First-principles data

crystal, space group, case, functional, remark, result
Mg3ZnSn2O8, Imm2, "neutral Zn-on-Mg antisite (4-fold site), 28-atom cell, from the pure elements", r2SCAN, -, defect formation energy 2.6 eV
RbSr2BiO5 (rubidium strontium bismuth oxide), Immm, "(100) facet, 8.5 Å film", r2SCAN+D3(BJ), -, ionization potential 4.3 eV
Ga2AlB2P5, Cm, "(010) surface, 3.5 Å film", PBEsol, -, surface energy γ 0.8 J/m²
CaZn2GaAl, Imm2, "(100) surface, 12.2 Å film", optB86b-vdW, doubtful: it includes the strain energy of another functional's geometry, surface energy γ 1.2 J/m²
KNaRu2O6 (potassium sodium ruthenium oxide), C2/c, "Li_Na, 25% Li", HSE06, not the ground state, calculated widest gap in the density of states around E_F 2.301 eV; calculated energy separation between the highest filled and lowest empty states 2.301 eV; net μ_spin per cell 8 μ_B; maximum site-projected spin moment 0.486 μ_B
BiPbAsO6, P312, -, HSE06, -, calculated bandgap 1.8 eV
Ca4InSb (calcium indium antimonide), P4/mmm, "(101) facet, 4.3 Å film", MS-PBEl, -, calculated bandgap 0.3 eV
AlGa5As5Sb, Pm, "neutral Al_Ga (site 1 of 5), 24-atom cell, from the pure elements", r2SCAN, -, defect formation energy -0.3 eV
Y2Ge5 (yttrium germanide), Pmmn, "(100) facet, 5.8 Å film", PBEsol, doubtful, electronic density of states near the Fermi level (within about 0.2 eV) 0.588 states/eV per atom
Ga3In2P4As, Imm2, "neutral P_i, 30-atom cell, from the pure elements", PBEsol, -, defect formation energy 2.6 eV
NbIr intermetallic, -, "(101)-oriented slab, about 9 Å thick, with V for the outermost Nb", PBEsol, -, magnetization M 0.3 μB per atom
TaNi2Al2Ge (tantalum nickel aluminum germanide), I4/mmm, -, BEEF-vdW, -, enthalpy of formation -0.4 eV/atom